At the r²SCAN level, MoPt4 (space group I4/m) (-0.5% biaxial strain in the (001) plane) shows a density of states within about 0.2 eV of the Fermi level of 0.875 states/eV per atom, an energy relative to the unstrained cell of 0.916 meV/atom and a mean in-plane stress, positive in tension of -1.937 GPa.
According to OFR2, monoclinic ordered AgInSe1.5S0.5 (space group Pm, No. 6) ([010] axis strained uniaxially by +2%) has a density of states within about 0.2 eV of the Fermi level of 0.047 states/eV per atom, an energy relative to the unstrained cell of 1.489 meV/atom and a uniaxial stress, positive in tension of 0.720 GPa.
At the PBEsol level, trigonal GaInTe (space group P3m1, No. 156) ([0001] axis strained uniaxially by +2%) shows a density of states within about 0.2 eV of the Fermi level of 0.331 states/eV per atom, a mean Fermi velocity of 9.151 10⁵ m/s, an energy relative to the unstrained cell of 0.713 meV/atom and a uniaxial stress, positive in tension of 0.555 GPa.
At the v2-sregTM level, tetragonal AgBaMg (space group P4/nmm, No. 129) (remark: doubtful: the average over energy may be far from the value at the Fermi level itself, and can even change the other way) shows a density of states within about 0.2 eV of the Fermi level of 0.832 states/eV per atom.